{"compound": "NiFe3Mn2Ge2", "space_group": "P-4m2", "method": "r2SCAN", "ρ [g cm⁻³]": 8.00, "E_coh per atom [eV per atom]": 4.17, "density of states at the Fermi energy [per eV per atom]": 0.666}